Computed values

Crystal & Case & Theory & Remark & Result \\
\hline
hydroxylated monoclinic HfO2(-111), with 2.3 terminal OH and 2.3 bridging OH per nm² & band of the bend of OH bonded to two Hf (the higher in wavenumber of 2 such; 2 modes per cell) at the reacting site after the step O-H* + MoOCl4 → O-MoOCl3* + HCl, 1.3 nm² cell & GGA-PBEsol & such values missed their lab check in r2SCAN+rVV10; other bonds also changed, which the equation doesn't show; the product may have lower forms & intensity-weighted average harmonic wavenumber 1051 cm^-1 \\
a-Ga2O3 & O atom (bonded to 3 Ga at 1.82 to 1.98 Å) (the lower in coupling of 2 such), pristine structure from quench run 5 & LAK on r2SCAN geometries & such values missed their lab check; a learned potential made the glass & C_Q (e²qQ/h) of ¹⁷O 4.30 MHz \\
β-Si3N4(0001) surface terminated with 6.0 NH2 and 6.0 NH per nm² & band of the Si-N stretch of NH bonded to Hf and Si (one mode per cell) at the reacting site after the step N-H* + Hf(NMe2)4 → N-Hf(NMe2)3* + HNMe2, 1.5 nm² surface cell & GGA-PBEsol & not checked against measurements; the product may have lower forms; rough, from few k-points & in-plane IR intensity per cell (x + y) 31 km/mol \\
Ga_Hf near the a-HfO2/a-In3GaZn2O8 interface & 1.9 Å from interface 1 in a-HfO2, coordinated by 8 O & HISS & one site in one model; includes a wider rearrangement of the stack; involves a charge at which the stack's own anions bond to each other; not converged with the cell's size; the same calculation in HSE06 missed its lab check & +1/-1 CTL referenced to the VBM of amorphous In3GaZn2O8 1.91 eV \\